We ran r2SCAN with a full core hole on an O atom (neighbours Ga at 1.88 Å (which has 4 O), Zn at 1.95 Å (4 O), Zn at 1.99 Å (4 O)) in amorphous oxide of Ga and Zn in the atomic ratio 1:2 (undefected host, quenched structure no. 2, broadening width 1 eV, energies corrected to reproduce the experimental peak in ZnO) (remark: such values missed their lab check; a learned potential made the glass) and found that its O K-edge absorption onset at a cross section of 0.25 Mb is 531.98 eV, its centre of gravity of the oxygen K-edge X-ray absorption spectrum over 528–548 eV is 538.53 eV, its energy position of peak 1 of 4 in the O K-edge X-ray absorption near-edge structure is 533.9 eV, its energy of the 2nd of 4 peaks in the O K-edge XANES is 536.4 eV, its photon energy at the 3rd of 4 O K-edge absorption maxima is 543.2 eV and its O K-edge XAS peak position (4th of 4 peaks) is 546.1 eV.
We ran LAK on r2SCAN geometries on an O atom (bonded to 2 Ga; 2.30 Å from the defect) at an O vacancy holding one H (charge +1; as H on metal; the missing O was bonded to 3 Ga; nearest metals Ga at 1.8 Å, Ga at 2.1 Å, Ga at 2.9 Å, Ga at 3.1 Å and Ga at 3.7 Å) in amorphous oxide of Ga and Zn in the atomic ratio 5:1 (remark: such values missed their lab check; a learned potential made the glass; includes a lasting rearrangement of the glass) and found that its oxygen-17 quadrupolar coupling C_Q is -6.03 MHz.
When an O atom (bonded to 2 Ga and 1 Zn; 3.93 Å from the defect) at interstitial H (charge +1; as a hydroxyl; nearest metals Ga at 2.4 Å, Zn at 2.5 Å, Ga at 2.6 Å, Zn at 3.1 Å and Zn at 3.1 Å) in amorphous oxide of Ga and Zn in the atomic ratio 1:1 is calculated with LAK on r2SCAN geometries (remark: such values missed their lab check; a learned potential made the glass; includes a lasting rearrangement of the glass), the oxygen-17 quadrupolar coupling C_Q is 4.89 MHz.
We ran HSE on the K_Al defect in cubic Al3InAs4 (#215) (chemically ordered alloy) and found that its ZPL of the conduction-band-to-defect transition (initial charge state -1) is 1.08 eV, its relaxation energy E_rel (electron capture, initial charge -1) is 0.22 eV, its ⟨ħω⟩ (e⁻ capture, initial q = -1) is 33 meV, its S (Huang–Rhys, lower bound) for e⁻ capture at q = -1 is 6.6, its classical activation energy for non-radiative electron capture by a centre of charge -1 is 0.87 eV and its luminescence peak if a centre of charge -1 captures an electron radiatively is 0.87 eV.
When the W_i defect in wurtzite GaN (+1 charge state, S = 1/2, symmetry close to Cs) is calculated with HSE, the summed spin population Σρ(Ga) is 0.15 electrons, the summed spin population Σρ(N) is 0.22 electrons and the summed spin population Σρ(W) is 0.63 electrons.
We ran HSE06-D3(BJ)//r2SCAN+rVV10 on the etch step (*N)3SiF + CF4(g) → (*N)2SiF2 + *N(CF3) (CF4 breaking the Si-N back bond) on amorphous Si3N4 with 4.3 F and 4.3 NH per nm² (at the Si that starts bonded to F at 1.58, N at 1.73, N at 1.77 and N at 1.80 Å, whose 1.73 Å bond breaks, 1.16 nm² cell) (remark: not checked against measurements; one patch of a glass that a learned potential made; one site of one small amorphous model; the surface is metastable, as it has a lower form) and found that its ΔE_ads prior to reaction (< 0 when bound) is -0.23 eV and its reaction energy at the most favourable site found (product relative to separated reactants) is -0.73 eV.
We ran r2SCAN with half a core hole on an O atom (of a hydroxyl; neighbours Zn at 1.91 Å (which has 4 O), In at 2.16 Å (5 O), In at 2.17 Å (6 O); H at 1.073 Å; 1.07 Å from the defect) at interstitial H (charge +1; as a hydroxyl; nearest metals Zn at 2.4 Å, Zn at 2.5 Å, In at 2.6 Å, In at 2.7 Å and In at 2.7 Å) in amorphous oxide of In and Zn in the atomic ratio 1:3 (broadening = 1 eV, energy calibrated to expt. ZnO peak) (remark: such values missed their lab check; a learned potential made the glass) and found that its O K-edge absorption onset at a cross section of 0.25 Mb is 532.98 eV, its centre of gravity of the oxygen K-edge X-ray absorption spectrum over 528–548 eV is 540.39 eV, its energy position of peak 1 of 2 in the O K-edge X-ray absorption near-edge structure is 535.8 eV and its energy of the 2nd of 2 peaks in the O K-edge XANES is 542.5 eV.
When the band of the torsion of OH bonded to Ga (mixed with the skeletal bend at Si bonded to four O; Ga-O stretch of O bonded to Ga and Si; 2 modes per cell) at the reacting site after the step O-H* + Si(OEt)4 → O-Si(OEt)3* + EtOH on amorphous InGaZnO4 with 6.9 OH per nm² (1.2 nm² cell) is calculated with rev-vdW-DF2 (remark: such values missed their lab check in r2SCAN+rVV10; one small patch, and a learned potential made the glass; the product may have lower forms), the intensity-weighted centroid of the harmonic frequencies is 561 cm-1.
We ran GGA-PBEsol on S in fcc Rh: grain-boundary diffusion, Σ9 (114)[1-10] symmetric tilt (remark: the same calculation in r2SCAN missed its lab check) and found that its E_segr vs the solute in its ground-state site in bulk Rh (<0 = bound) is -0.95 eV.
We ran r2SCAN+rVV10 on the reaction O-GeCl3* + Sb(SiMe3)3 → O-GeCl2(Sb(SiMe3)2)* + SiMe3Cl (ligand swap with a co-reactant; following O-H* + GeCl4 → O-GeCl3* + HCl; the grafted Ge is bonded to one O of the surface) on SiO2(101) surface (α-cristobalite) bearing 4.9 OH/nm² as single silanols (1.63 nm² surface cell) and found that its d(Ge-Sb) of the new bond, product is 2.59 Å.
We ran ωB97M-V//ωB97X-D3(BJ) on gaseous ZrF4(NCMe) (name: (acetonitrile)tetrafluorozirconium) and found that its spatial extent (rms radius) of the excess-electron orbital in the anion at its rearranged geometry is 1.8 Å.
When the La_Hf defect in ZrHfO4 (#7) (net magnetization 2 μB (q = +1), 1 μB (q = 0)) is calculated with r²SCAN (remark: the same atoms are lower as another defect; from an extrapolated curve; such values missed their lab check), the E_rel (q = +1, from the q = 0 geometry) is 0.70 eV and the mean number of phonons emitted (Huang–Rhys factor) on relaxing in charge state +1 from the charge 0 geometry is 21.
We ran RPBE//r2SCAN+rVV10 on the reaction Sn(NMe2)4 → Sn(NMe2)3* + NMe2* (dissociative adsorption) on bare monoclinic HfO2(-111) (1.31 nm² cell) (remark: not checked against measurements) and found that its adsorption energy of the reactant before it reacts (negative values mean binding) is 0.24 eV, its reaction energy relative to the separated reactants is 0.83 eV and its reaction energy relative to the separated reactants, product at the best site found is -0.28 eV.
When an O vacancy near the a-Al2O3/SnO(001) interface (7.6 Å into the SnO from interface 1, total charge +1, reaction: H in the O vacancy → the vacancy + H on a nearby anion) is calculated with HISS + transition-state theory with a kT/h prefactor (remark: one path at one site in one model; not checked against measurements), the common logarithm of the forward rate coefficient in s⁻¹, with zero-point correction, at 125 °C is -9.7, the common logarithm of the forward rate coefficient in s⁻¹, with zero-point correction, at 400 °C is -0.2, the log10 of the reverse-reaction rate per second with zero-point vibrational energy correction, 125 °C is 5.6 and the log10 of the reverse-reaction rate per second with zero-point vibrational energy correction, 400 °C is 8.8.
When the gas-phase protolysis MoCl5 + CH3CH2OH → Mo(CH3CH2O)Cl4 + HCl is calculated with transition-state theory with Eckart tunneling on PBE0-D3(BJ)//ωB97X-D3(BJ) (remark: the same calculation in ωB97M-V missed its lab check on rates), the log10 of the high-pressure-limit rate constant (cm³ molecule⁻¹ s⁻¹) at 100 °C is -14.6, the log10 of the high-pressure-limit rate constant (cm³ molecule⁻¹ s⁻¹) at 200 °C is -14.8, the log10 of the high-pressure-limit rate constant (cm³ molecule⁻¹ s⁻¹) at 300 °C is -14.8 and the log10 of the high-pressure-limit rate constant (cm³ molecule⁻¹ s⁻¹) at 400 °C is -14.8.
When the etch step CH3F(g) → CH3 (on 3 W) + F (on 1 W) (CH3F breaking its C-F bond) on clean W(110) surface (1.13 nm² surface cell) is calculated with r2SCAN+rVV10, the interatomic F-C distance in the activated complex (bond cleaved by the reaction) is 1.90 Å and the minimum possible magnitude of the TS imaginary frequency is 636 cm-1.
When the recoil ejection of F from the surface of monoclinic ZrO2(-111) after fluorination to a coverage of 18.0 F/nm² (outermost F atom held by 1 F-Zr bond to the surface, recoil direction 25° from the outward normal with random open azimuth, 1.33 nm² cell, 0 K) is calculated with HSE06 on r2SCAN geometries (remark: not checked against measurements), the rigid dissociation energy for loss of neutral F (no atoms relaxed) is 6.37 eV.
We ran r2SCAN on HSE06 geometries on H_i-Zr_Al in alpha-Al2O3 (#167) (charge -2, spin 1, about C3 symmetry, nucleus: Zr with 1 H at 1.78 Å and 6 O at 2.15 to 2.26 Å, part of the defect and with the most spin) and found that its ∫(ρ↑ − ρ↓) dV over the atom's Voronoi cell is 1.202 electrons.
We ran optB88-vdW//rev-vdW-DF2 on MoOCl4(ads) → MoCl4(ads) + O(ads) on Mo(110) at a CO precoverage of 5.3 nm⁻² (surface cell area 1.12 nm²) (remark: the same calculation in rev-vdW-DF2 missed its lab check on clean surfaces' barriers; a pose with a barely broken bond is lower; an adsorbed state may be short-lived; it may split as it lands; the saddle has no imaginary mode on a rigid slab; the layer rearranges into a higher form than its reference, and a lower one may exist; further bonds break past the saddle; the top lies below the separated reactants or products) and found that its activation barrier relative to the adsorbed reactant is -0.05 eV.
We ran TASK on V_N near the Al0.25Ga0.75N/GaN(0001) interface, with the Al0.25Ga0.75N pseudomorphic (1.0 Å into the Al0.25Ga0.75N from interface 1, the Ga face, (0001), of GaN against Al0.25Ga0.75N) (remark: one site in one model; a metastable level in HSE06; the same calculation in HSE06 missed its lab check) and found that its defect transition level (+3/+2) above EV of GaN is 0.08 eV.
We ran LAK on r2SCAN geometries on a Zn atom (bonded to 4 O at 1.97 to 2.04 Å) in amorphous In-Ga-Zn-O (In:Ga:Zn = 3:2:1) (non-defective cell, melt-quench realization 8) (remark: such values missed their lab check; a learned potential made the glass) and found that its ⁶⁷Zn quadrupolar coupling constant C_Q is -19.6 MHz.
When a free-standing (101) film of 6 cation layers cut from anatase (I41/amd) TiO2 (2×1 cell, bare, doped with 1 Be for Ti and 1 O vacancy per 39 Å² cell, dopants in the middle layers) is calculated with r2SCAN+rVV10 (remark: not checked against measurements), the mean change on doping in the bond vectors of cation layer 1, counted from the surface, mean of both faces is 0.03 Å, the mean change on doping in the bond vectors of cation layer 2, counted from the surface, mean of both faces is 0.08 Å and the mean change on doping in the bond vectors of cation layer 3, counted from the surface, mean of both faces is 0.36 Å.
When the etch step PF3(g) → F (on 2 Ga) + PF2 (on 1 Ga and 1 O), with the surface's Ga-O parted (PF3 breaking its P-F bond) on bare β-Ga2O3(010) (1.37 nm² cell) is calculated with r2SCAN+rVV10 (remark: not checked against measurements; the surface is metastable, as it has a lower form), the reaction energy from separated reactants to product is -3.09 eV.
We ran r2SCAN ΔSCF on a Zn atom (with a share of the trapped electrons; neighbours O at 1.97, 2.00 and 2.04 Å; nearest metal In at 2.56 Å; 4.96 Å from the defect) at interstitial H (charge -1; as a hydroxyl; nearest metals Zn at 2.6 Å, In at 2.9 Å, In at 2.9 Å, Ga at 3.0 Å and In at 3.1 Å) in amorphous In-Ga-Zn-O (In:Ga:Zn = 3:1:1) (remark: not checked against measurements; a learned potential made the glass; it may ionize in a larger cell; metals trap two of the electrons, and in HSE06 such forms are almost never as stable as charge +1; without the cell's charged background, about 0.2 eV higher per unit of positive charge) and found that its Zn 2p core-level shift (CLS) from the mean Zn binding energy in the pristine film is -0.07 eV.